First-principles data

Within DFT-PBEsol, neutral antisite indium on the tellurium sublattice (In$_{Te}$) in rocksalt InTe (32-atom cell, In-rich growth conditions) is found to have an E$_{f}$ of 0.1 eV.

Within DFT-PBEsol, a lanthanum-for-thorium substitution (La$_{Th}$) in Si$_{2}$Th (I4$_{1}$/amd, no. 141) (10% La doping) is found to have a density of electronic states g(E) within roughly 0.4 eV on either side of the Fermi level of 0.666 states/eV per atom.

BrPTi (P3m1, no. 156) was studied in DFT (LDA), where its theoretical minimum vertical band gap equals 1.206 eV.

Neutral antisite indium on the gallium sublattice (In$_{Ga}$) (site 1 of 3) in AlGa$_{3}$In$_{2}$N$_{6}$ (Pm, no. 6) (24-atom host supercell, chemical potentials taken from the elemental phases) was studied in DFT-PBE, where its E$_{f}$ equals 1.3 eV.

Within DFT-PBEsol, Al$_{3}$As$_{2}$P (I$\bar{4}$m2, no. 119) is found to have a V/N of 22 Å³/atom.

Within DFT (r2SCAN), an arsenic-for-silicon substitution (As$_{Si}$) (next to 2 Mo, 5 Si and 3 W) in MoSi$_{6}$W$_{2}$ (C2/m, no. 12) (substitution level 1/30) is found to have a substitution energy of 1.2 eV.

Within DFT-PBE, the (010) surface of NiPdSi$_{2}$ (P2$_{1}$/m, no. 11) (d$_{slab}$ = 5.1 Å) is found to have a work function φ of 4.5 eV.

Within DFT-PBE, the (100) surface of perovskite O$_{3}$TiY (Pnma, no. 62) (d$_{slab}$ = 5.7 Å) is found to have an average distance from each atom to its closest neighbor of 1.976 Å, a slab thickness d between the centres of the outermost atoms of 4.675 Å and a shortest interatomic distance of 1.838 Å.